wurtzite GaN [P63mc], Os on Ga's site, charge +2, spin 1/2, about Cs symmetry, nucleus: Ga with 4 N at 1.91 to 2.06 Å, 3.17 Å from the atom with the most spin, mean of 2 alike by r2SCAN on HSE06 geometries => ⁶⁹Ga nuclear quadrupole coupling eQV_zz/h 35.7 MHz, net unpaired spin inside the atomic Voronoi polyhedron 0.013 electrons
monoclinic Ga₂O₃, Sr_Ga, charge +1, spin 1, on the Ga site with 6 O at a mean 2.00 Å, about Cs symmetry, nucleus: Ga with 6 O at 1.93 to 2.08 Å, 4.11 Å from the atom with the most spin, mean of 2 alike by DD-PBE0 on HSE06 geometries (remark: a lower, rearranged state exists) => ⁶⁹Ga nuclear quadrupole coupling eQV_zz/h 18.9 MHz, net unpaired spin inside the atomic Voronoi polyhedron 0.001 electrons